Computed values

At the r2SCAN level, the (11-20) face of hexagonal Ti4AuZnC2 (P-6m2) (t_film = 6.1 Å) shows a work function of 3.3 eV.
At the PBEsol level, the (110) face of tetragonal Pt5Ni4 (I4/mmm) (t_film = 17.0 Å) shows a work function of 5.5 eV.
At the PBEsol level, the (001) face of monoclinic Ti3Ni2Si4 (C2/m) (t_film = 6.8 Å) shows a work function of 4.1 eV.
At the PBEsol level, the (010) face of monoclinic VMo4 (C2/m) (t_film = 6.6 Å) shows a work function of 4.8 eV.
According to r2SCAN, the (10-10) surface of Y6AlTe2 (P-62m) (7.1 Å film) has a work function of 3.0 eV.
According to r2SCAN, the (110) face of tetragonal Co3Ga2Al (P4/mmm) (t_film = 4.0 Å) has a work function of 4.6 eV.
At the HSE06 level, the (110) surface of V5Al4 (I4/mmm) (12.2 Å film) shows a work function of 4.7 eV.
At the HSE06 level, the (110) face of tetragonal Zr4WZn3 (P4/mmm) (t_film = 11.8 Å) shows a work function of 4.2 eV.
According to EV93, the (101) face of tetragonal NaPoSe2 (I41/amd) (t_film = 10.7 Å) has a work function of 3.5 eV.
At the LDA level, a (001) film of Au4Ag3In2 (film thickness ~8 Å, plane indexed on the ordered lattice, Ni replacing the outermost Ag atoms) shows a work function of 4.6 eV.
At the PBEsol level, the (0001) surface of TaCo2Ni (R-3m) (12.3 Å film) shows a work function of 5.1 eV.
At the r2SCAN level, the (110) face of orthorhombic Zr3TaSi2 (Fmm2) (t_film = 9.0 Å) shows a work function of 3.5 eV.
According to HSE06, the (010) face of orthorhombic TiRu6Si5 (Cmmm) (t_film = 6.2 Å) has a work function of 4.8 eV.
According to HSE06, the (110) surface of Ti2CoCu (Fm-3m) (8.4 Å film) has a work function of 4.2 eV.
According to MS-PBEl, the (10-10) face of trigonal YScSe2 (P-3m1) (t_film = 9.9 Å) has a work function of 3.2 eV.
According to r2SCAN+rVV10, the (10-10) face of hexagonal CrRh5 (P-62m) (t_film = 8.0 Å) has a work function of 4.5 eV.